Computed values

wurtzite AlN (P6_3mc, hexagonal), Si(i), atoms exchanged with reservoirs of the pure elements by HSE06 hybrid DFT (remark: a lower state may be missing; not checked against measurements) → defect formation energy with EF halfway between the VBM and CBM 7.71 eV, q minimizing the formation energy E_f(q) at EF = Eg/2 above the VBM 2 e, E_form at the VBM (q = +2) 2.11 eV, E_form at the VBM (q = 0) 9.60 eV, E_form at the VBM (q = -1) 13.56 eV, E_form at the VBM (q = -2) 18.21 eV